Relaxed structures from a DFT study of a free-standing 1.08 nm diameter [100] nanowire of ScAl (Pm-3m); 16 atoms per repeat

They can include metastable forms, forms that only their symmetry keeps from distorting, and reference structures, such as a clean host or a free molecule. Many lattices were held, and may come from another functional.

A wire (8 Al and 8 Sc atoms), relaxed in PBEsol:
16
Lattice="3.3735 0 0 0 21.1 0 0 -10.55 18.2731" pbc="T F F"
Al 0 5.275 4.432
Sc 1.687 3.374 5.718
Sc 1.687 7.176 5.718
Al 0 5.275 7.195
Al 0 1.98 7.542
Al 0 8.57 7.542
Sc 1.687 0.442 9.137
Sc 1.687 3.793 9.137
Sc 1.687 6.757 9.137
Sc 1.687 10.109 9.137
Al 0 1.98 10.731
Al 0 8.57 10.731
Al 0 5.275 11.078
Sc 1.687 3.374 12.555
Sc 1.687 7.176 12.555
Al 0 5.275 13.841

A wire (8 Al and 8 Sc atoms), relaxed in r2SCAN:
16
Lattice="3.3735 0 0 0 21.1 0 0 -10.55 18.2731" pbc="T F F"
Al 0 5.275 4.402
Sc 1.687 3.344 5.676
Sc 1.687 7.206 5.676
Al 0 5.275 7.158
Al 0 1.954 7.532
Al 0 8.596 7.533
Sc 1.687 0.397 9.136
Sc 1.687 3.791 9.137
Sc 1.687 6.759 9.137
Sc 1.687 10.153 9.137
Al 0 1.954 10.741
Al 0 8.596 10.741
Al 0 5.275 11.115
Sc 1.687 3.344 12.597
Sc 1.687 7.206 12.597
Al 0 5.275 13.871
